Compound; Symmetry; System; Method; N adsorption energy (RPBE) [eV]
YIrZn2; Cmcm; (010) surface; RPBE; -0.31